{"formula": "A-type Y2O3", "sg": "P-3m1", "case": "(10-11) surface, 16.6 Å film", "xc": "r2SCAN+D3(BJ)", "ionization energy [eV]": 1.9}
{"formula": "tetragonal PtNiRu₂", "sg": "P4mm", "xc": "PBEsol", "volume [Å³/atom]": 13}
{"formula": "monoclinic Mg₂CdHgSeTe₃", "sg": "Pm", "xc": "PET-MAD-S 1.6 (machine-learned potential)", "formation energy [eV/atom]": -0.8}
{"formula": "tetragonal MoRuAl", "sg": "I4mm", "case": "(110) surface, film thickness 10.4 Å", "xc": "HSE12s", "calculated band gap [eV]": 0.0}
{"formula": "orthorhombic Cd₃HgSe₄", "sg": "Pmc2₁", "case": "neutral Hg-on-Cd antisite defect (site 1 of 2), relative to the pure elements, supercell of 32 atoms", "xc": "LDA", "remark": "doubtful: it includes the strain energy of another functional's geometry", "formation energy [eV]": 0.7}
{"formula": "Zr2Sn3S5Se5", "sg": "Cm", "xc": "HSE06+D3(BJ)", "remark": "doubtful: it includes the strain energy of another functional's geometry", "formation energy [eV/atom]": -0.9}
{"formula": "cubic Hf₃ZrO", "sg": "Pm3̄m", "xc": "HSE06", "bulk modulus [GPa]": 138}
{"formula": "Mg6AuBi2", "sg": "P-62m", "case": "(10-10) surface, 19.8 Å film", "xc": "PBEsol", "density of states within about 0.2 eV of the Fermi level [states/eV per atom]": 0.188}
{"formula": "tetragonal MgAg₂Cu", "sg": "I4̄m2", "case": "(100) surface, film thickness 3.9 Å", "xc": "HSE06", "calculated band gap [eV]": 0.0}
{"formula": "monoclinic Hg₃ZnSe₂Te₂", "sg": "Pm", "case": "neutral missing Hg atom (site 2 of 3), supercell of 32 atoms", "xc": "PBEsol", "calculated gap between filled and empty levels [eV]": 0.000}
{"formula": "monoclinic SnReS₃Se", "sg": "C2/m", "xc": "r2SCAN+D3(BJ)", "density [g/cm³]": 6.351, "mean distance to the nearest neighbour [Å]": 2.442, "lattice constant a [Å]": 24.76, "lattice constant b [Å]": 3.332, "lattice constant c [Å]": 6.274, "β of the conventional cell [°]": 104.1}
{"formula": "orthorhombic Na₅InO₄", "sg": "Pmmn", "xc": "sX-LDA", "calculated smallest direct gap [eV]": 2.943}